First-principles data

Task: estimate the HSE06 on r²SCAN+rVV10 geometries result for 2H-MoSe$_{2}$ (space group P63/mmc) with Re replacing 4.17% of the Mo atoms (6.7×10²⁰ cm⁻³) (non-SOC calculation, bulk layered phase, ordered array of charge-neutral dopants, undoped lattice constants from r2SCAN+rVV10) (remark: not checked against measurements).
Answer: ΔE$_{VBM}$ (doped minus undoped, host cores aligned) -0.043 eV, fraction of spectral weight preserved at the valence band edge 99 %, percentage contribution of rhenium to the valence band maximum (VBM) 2.3 %, CBM shift upon doping, with host-core alignment -0.044 eV, CBM spectral weight 89 % and Re character at the bottom of the conduction band 7.1 %